Simulation summary

Within GGA-PBEsol, yttrium aluminum oxide (Y3AlO6) (Cm) is found to have a mean distance between the Y site and its first-shell neighbors of 2.249 angstrom.

Y2TaPO8 (Cm) was studied in GGA-PBE, where its mean distance between the Y site and its first-shell neighbors equals 2.374 angstrom.